Computed values

We ran DFT (PBEsol) on the (010) surface of W4Mo4Cr (Fmmm) (14.0 Å thick layer) and found that its D(E) averaged from about 0.2 eV below to about 0.2 eV above E_F is 0.706 states/eV per atom. We ran v2-sregTM on the (110) surface of Pt4Cu (I4/m) (8.6 Å thick layer) and found that its D(E) averaged from about 0.2 eV below to about 0.2 eV above E_F is 1.389 states/eV per atom.